Computed values

non-crystalline InGaZnO4 formed by cooling at 270 kelvin per picosecond, O atom (bonded to 1 In, 1 Ga and 1 Zn at 1.84 to 2.02 Å), defect-free, quenched sample 7 by LAK on r2SCAN geometries (remark: such values missed their lab check; a learned potential made the glass) => oxygen-17 quadrupolar coupling C_Q 4.68 MHz